compound	method	remark	relative total energy (P3m1 phase taken as zero) [meV atom⁻¹]
B1 SiC	DFT (LDA)	doubtful: it includes the strain energy of another functional's geometry	673.7